gaseous MoO(OEt), name: ethoxooxomolybdenum / ωB97M-V//ωB97X-D3(BJ) (remark: not checked against measurements) / vertical ionization energy 7.66 eV / adiabatic ionization potential 7.52 eV / electron affinity (vertical) 0.95 eV / adiabatic electron affinity 1.04 eV / negative-ion vertical detachment energy 1.06 eV
amorphous phase of In-Ga-Zn-O with 3:1:2 cation stoichiometry, O atom (bonded to 2 In and 1 Ga; 3.11 Å from the defect) at interstitial H (charge -1; as a hydroxyl; nearest metals In at 2.3 Å, In at 2.4 Å, In at 2.4 Å, In at 2.8 Å and In at 2.9 Å) / DFT-r2SCAN (remark: such values missed their lab check; a learned potential made the glass; it may ionize in a larger cell; metals trap two of the electrons, and in HSE06 such forms are almost never as stable as charge +1) / ¹⁷O QCC (C_Q) 5.46 MHz / η (EFG) 0.14
gas-phase reaction MoH2Cp2 + SiF(OSiH3)3 → MoHCp2F + SiH(OSiH3)3, second reactant: a molecular model of a fluoride; surface modeled: silica / ωB97X-D3(BJ) / Mo–H bond distance (reacting bond, first reactant) 1.67 angstrom / BO_Mayer(Mo–H) of the reacting bond in reactant 1 0.84 / Hirshfeld charge q_Mo in reactant 1 0.35 e / d(Si–F) of the reacting bond in the second reactant 1.58 angstrom / MBO of the reacting Si–F bond in reactant 2 1.22 / partial atomic charge (Hirshfeld) on the reacting silicon of the second reactant 0.63 e
chlorinated (-111)-oriented slab of monoclinic HfO2 with 9.2 × 10¹⁴ chlorine atoms per cm², reaction Hf* + 4 Cl* + TMEDA(g) → Hf vacancy + HfCl4(TMEDA)(g) (TMEDA = tetramethylethylenediamine) at a top Hf atom (originally bonded to 4 O and 3 Cl), A = 1.31 nm² per surface cell / RPBE//r2SCAN+rVV10 (remark: not checked against measurements; includes the strain of a crowded layer; may include a rearrangement of the surface) / overall energy of reaction per atom etched -3.05 eV
W(110) with a (2×1) array of threefold-coordinated O adatoms at a coverage of 0.5 ML, reaction H2 → H* + H* (on the surface's metal atoms), slab cell with a surface area of 1.13 nm² / r2SCAN+rVV10 (remark: this method missed its lab check on barriers) / ETS − EIS, with the adsorbed state as initial state (IS) 0.07 eV / apparent activation energy relative to the separated reactants 0.00 eV
free-standing rutile (P42/mnm) SnO2(110) slab with 4 cation layers, biaxially strained by +2%, no adsorbates / one-shot HSE06 on r2SCAN+rVV10 orbitals and geometries (remark: not checked against measurements; a one-shot gap may be too wide; the k-mesh can miss a band edge) / electron affinity E_vac − EC (bulk EC, avg. of both faces) 6.49 eV
Pd (Fm-3m), interstitial C, under 1 bar each of CH4 and H2, if no compound forms / RPBE on rescaled r2SCAN geometries (remark: the same calculation in r2SCAN missed its lab check on heats of solution; run without spin, though r2SCAN would give the crystal moments) / log10 of the equilibrium concentration of dissolved C in atoms per host atom at 100 °C -14.2 / log10 of the equilibrium concentration of dissolved C in atoms per host atom at 400 °C -5.5
α-quartz GeO2 (P3121), N on the O site (N_O), charge 0, spin 1/2, about C1 symmetry, nucleus: O with 2 Ge at 1.74 to 1.75 Å, 2.84 Å from the atom with the most spin / DFT-HSE06 / a_iso(¹⁷O) -0.33 MHz / anisotropic ¹⁷O hyperfine coupling constant b (A∥ = a + 2b) -2.53 MHz / oxygen-17 quadrupole coupling constant (QCC) -7.44 MHz / quadrupole asymmetry parameter 0.55 / net spin within the atom's Voronoi cell 0.011 electrons / Np↑ − Np↓ in the atom's PAW sphere 0.010 electrons
the gas-phase ion-pair formation e⁻ + Mo(O)Et → MoO⁻ + C2H5⁺ + e⁻ / B2GP-PLYP-D3(BJ)//ωB97X-D3(BJ) (remark: not checked against measurements; a ground state's spin is unsure) / thermodynamic threshold energy at 0 K 9.78 eV
NH on Ru(0001) with one hcp-hollow O per four surface Ru atoms in a (2×2) arrangement, molecularly adsorbed at 0.99 per nm² / rev-vdW-DF2 (remark: not checked against measurements) / Ead (negative values indicate attraction to the surface) -4.90 eV
neutral Kr atom interacting with a neutral Cs atom in vacuum, lowest state found, head-on (180° c.m. scattering), c.m. energies / scalar-relativistic LDA (remark: not checked against measurements) / distance of closest approach r0 at E = 1 eV 2.671 angstrom / distance of closest approach r0 at E = 3 eV 2.369 angstrom / distance of closest approach r0 at E = 10 eV 2.003 angstrom / distance of closest approach r0 at E = 30 eV 1.649 angstrom / distance of closest approach r0 at E = 100 eV 1.270 angstrom / distance of closest approach r0 at E = 300 eV 0.961 angstrom
clean (110) surface of IrO2, etch step CF4(g) → CF3 (on 1 Ir and 1 O) + F (on 1 Ir) (CF4 breaking its C-F bond), A = 1.20 nm² per surface cell / rev-vdW-DF2//r2SCAN+rVV10 (remark: not checked against measurements) / pre-reaction adsorption energy, negative for a bound state -0.33 eV
the reaction AlH(CH3)2* → Al(CH3)2* + H* on Al/Ir-terminated IrAl(110) / harmonic transition-state theory on optB88-vdW//rev-vdW-DF2 (remark: the same calculation in rev-vdW-DF2 missed its lab check on barriers; it probably has a faster way to split) / log10 of the reverse rate constant in s⁻¹ at 300 °C, per site at unit coverages 11.8 / log10 γ at 300 °C, γ = reaction probability per gas-surface collision 0.0
underdense amorphous InGaZnO4 of density 5.53 g/cm³, O atom (bonded to 3 In; to 4 In without the defect; 3.21 Å from the defect) at an O vacancy (charge 0; the missing O was bonded to 2 In and 2 Zn; nearest metals In at 1.6 Å, In at 1.9 Å, Zn at 2.4 Å, Zn at 3.1 Å and Ga at 3.6 Å) / LAK on r2SCAN geometries (remark: such values missed their lab check; a learned potential made the glass) / ¹⁷O QCC (C_Q) 2.52 MHz
Pca2₁ ZrO2 with Y on 6.25% and Ta on 6.25% of the cation sites, (001) film, biaxial strain ε = 0%, one Zr28Y2Ta2O64 quasirandom cell, lowest-lying unconstrained +P to −P path found, 32 f.u. / DFT (LDA) (remark: not checked against measurements; its saddle is one of uniform reversal) / polarisation switching barrier 29.5 meV per formula unit
MgF2(110), ligand transfer F* + SiHCl(CH3)2 → Cl* + SiHF(CH3)2, which hands Cl to a top Mg atom (originally bonded to 5 F), A = 1.58 nm² per surface cell / HSE06-D3(BJ)//r2SCAN+rVV10 (remark: r2SCAN+rVV10 missed its lab check on barriers; the ligand ends on another atom) / overall barrier including desorption (largest rise from any state to a later one) 1.00 eV
neutral Ti atom interacting with a neutral Lu atom in vacuum, lowest state found, V(r)/(Z_1Z_2e²/4πε_0r) / scalar-relativistic r2SCAN (remark: not checked against measurements; r2SCAN's free Ti atom has a configuration that isn't the lowest in CCSD(T)) / φ(r = 1.6 Å) 0.000493 / φ(r = 1.8 Å) 0.000160 / φ(r = 2 Å) 1.58e-06 / φ(r = 2.2 Å) -9.55e-05
Cu2O(100) with 5.6 bridging OH per nm² (a model of copper's native oxide), reaction O-H* + RuCp2 → O-Ru(C5H5)* + CpH (RuCp2 = bis(cyclopentadienyl)ruthenium), 1.43 nm² cell, gas at 10 Pa / transition-state theory on r2SCAN+rVV10 (remark: this method missed its lab check on sticking probabilities; with estimated vibrations) / log10 of net reaction events per site per second at 150 °C, disregarding competing reactions -13.7 / log10 of net reaction events per site per second at 250 °C, disregarding competing reactions -11.0 / log10 of net reaction events per site per second at 350 °C, disregarding competing reactions -9.2 / log10 of net reaction events per site per second at 450 °C, disregarding competing reactions -7.8
gas-phase dissociative ionization e⁻ + WOF4(OMe2) → WOF3(OMe2)⁺ + F + 2 e⁻ / ωB97M-V//ωB97X-D3(BJ) (remark: not checked against measurements) / thermodynamic threshold energy at 0 K 12.52 eV
OsAl (Pm-3m), neutral vacant Al site (Va_Al), reconstructed configuration, one Os moved to give V_Os + Os_Al, Al removed to a reservoir of the pure element / PBEsol on rescaled r2SCAN geometries (remark: not checked against measurements) / formation enthalpy 3.08 eV
an extra O atom in amorphous Ta2N, mean over cells, most stable site half filled in equilibrium with ideal triplet O2 gas / RPBE on rescaled r2SCAN geometries (remark: not checked against measurements; the glass itself settled at a site, which makes this unsure; a most stable site has a host atom moved to another place, and a lower one may have been missed; a learned potential made the glass) / base-10 logarithm of the gas pressure in bar at 25 °C -109.0 / base-10 logarithm of the gas pressure in bar at 100 °C -85.2 / base-10 logarithm of the gas pressure in bar at 400 °C -43.2
amorphous Si3N4 with 4.3 NH2 and 4.3 NH per nm², 3-hexyne adsorbed, 1.16 nm² cell, gas at 10 Pa / transition-state theory on optB88-vdW//r2SCAN+rVV10 (remark: not checked against measurements; one patch of a glass that a learned potential made; the slab has a lower form) / log10 θ_mol,eq (fractional, non-reactive) at 250 °C -4.9
bare Ir(111), ordered monolayer of the thiol C18H38S (R-SH → RS* + ½ H2, R = octadecyl), 5.24 molecules per nm², 1 per cell / optB88-vdW on rev-vdW-DF2 geometries (remark: not checked against measurements; a thicker slab probably binds a little more strongly) / grafting energy per molecule from the vapour onto the ungrafted surface (favourable when negative) -3.48 eV
a rearranged form of amorphous SiO2 with free OH, after adsorbing 2.8 HCl per nm², 1.45 nm² cell / r2SCAN+rVV10 (remark: a rebuilt layer, which a real surface needn't reach; from a provisional projection; one patch of a glass that a learned potential made) / bond-averaged H-O ICOHP for added H atoms with O coordination number 1 -9.18 eV / ICOBI-derived mean bond order of H–O bonds formed by added H having 1 O in the first coordination shell 0.75
the aqueous cleavage of the Al-O bond of Al(OH)F(H2O)-OAl(OH)2(H2O) (a cluster model of Al2O3) by HCl, 3 further explicit waters, etchant at 1 mol/L, its parts already together, a path on which the metal first binds the new group / ωB97M-V/C-PCM//B3LYP-D4 (remark: this method missed its lab check; the change with temperature is unreliable; the metal has fewer neighbors than in many solids, so may react far more easily than its film; the metal may hold too few waters; ωB97M-V's barriers on metals are below measured ones; forms with a further bridge, which can be much lower, were left out) / log10 of the Eyring rate constant per bond (s⁻¹) at 80 °C and 1 M preassociated etchant 0.0
additional N atom in a-Ta36Si14N50, no ZPVE, mean of per-cell values / PBEsol on rescaled r2SCAN geometries (remark: not checked against measurements; a saddle's energy may be too low, if the glass itself settled; a cell of the glass isn't fully settled; exchange with the host's own atoms wasn't searched, and may be easier; for H in metallic glasses such barriers are mostly above the measured ones; a learned potential made the glass) / per-atom permeation barrier relative to gaseous N2 0.96 eV
Si, H–Ge complex (H_i–Ge_Si), charge 0, spin 1/2, about C3v symmetry, nucleus: Si with 4 Si at 2.33 to 2.36 Å, 3.52 Å from the atom with the most spin, mean of 3 alike / DFT-HSE06 (remark: this charge is never the stable one; probably depends on the cell's size) / net spin within the atom's Voronoi cell 0.015 electrons / s-orbital spin population in the atom's PAW sphere 0.001 electrons / Np↑ − Np↓ in the atom's PAW sphere -0.001 electrons / d-projected spin magnetization within the atom's PAW sphere 0.002 electrons
gas-phase reaction Hf(MeCp)2Me(OMe) → Hf(MeCp)2HMe + HCHO / PBE0-D3(BJ) (remark: not checked against measurements) / heat of reaction at 298 K (ΔH, negative if exothermic) 238.2 kJ/mol / reaction entropy change at 298 K, 1 bar 159 J/(mol K)
CH3NHCCH on Al/Co-terminated CoAl(110) / optB88-vdW//rev-vdW-DF2 (remark: the same calculation in rev-vdW-DF2 missed its lab check) / adsorption energy, with more negative values meaning stronger binding -3.18 eV / E_f [CH4(g)/NH3(g)/H2(g) reference] 2.72 eV
Ti(cyclo[CCHCHCHCHCH]) adsorbed on N/Ti-terminated TiN(100) / rev-vdW-DF2 (remark: this method missed its lab check) / reaction energy of formation from solid titanium, gaseous CH4 and gaseous H2 6.97 eV
TiAl (P4/mmm), freestanding 0.61 nm (001) film, 3 atomic monolayers, Al termination top and bottom, 4-atom cell indexing / RPBE on rescaled r2SCAN geometries / density of states at the Fermi level 0.500 states/(eV atom)
amorphous SiBCN with 8% H (modelled as Si28B24N54C8H10), reaction B-C + NH3 → B-NH2 + H-C of one molecule with one B-C bond, lowest found in a search over such bonds / PBE0-D3(BJ) on r2SCAN+rVV10 geometries (remark: barely checked against measurements; the glass is a bond-switching model; this glass's gap and easiest reactions may be those of defects; probably about 0.2 eV too low, to judge by coupled cluster on molecules) / ΔE‡ (relative to the separated gas molecule and glass) -0.44 eV